Calculated properties

## orpiment (As2S3) [#14], -3.6% axial strain in the [001] direction
MACE-MPA-0+D3(BJ) (machine-learned potential) results
remark: doubtful: it relaxed to a cell whose proportions differ from the given one's by over 8%
energy relative to the unstrained cell: 7.794 meV/atom
uniaxial stress, positive in tension: -2.957 GPa